Simulation summary

At the hybrid DFT (HSE06) level, K2Cd2OSe2 (space group C2/m) (+3% (010) biaxial strain, out-of-plane dimension fixed) shows a theoretical band-gap energy of 2.10 eV.
According to SCAN, YAlO3 (space group P3m1) (-2% biaxial strain in the (0001) plane) has a theoretical band-gap energy of 3.69 eV.
At the LAK level, BaPdSnSi2 (space group I4mm) (shear strain of +3% between the [001] and [110] directions) shows a theoretical band-gap energy of 0.00 eV.
According to SCAN+rVV10, Sr2PbS3 (space group P-3m1) has a theoretical band-gap energy of 2.34 eV.
According to HSEsol+SOC, SrCaZrPbO6 (space group R3) (+0.8% [1-100] uniaxial strain) has a theoretical band-gap energy of 3.85 eV.
At the AK13 level, BaMgO2 (space group P4/nmm) shows a theoretical band-gap energy of 4.03 eV.
At the hybrid DFT (HSE06) level, CdZnPb2As4 (space group I-4) (in the CdZnPb2Sb4 lattice) shows a theoretical band-gap energy of 0.00 eV.
At the hybrid DFT (HSE06) level, SiGeC2 (space group P-4m2) shows a theoretical band-gap energy of 2.31 eV.